r2SCAN run on Sc6Ta3C8Br (No. 162) finished: E_f = -0.76 eV atom⁻¹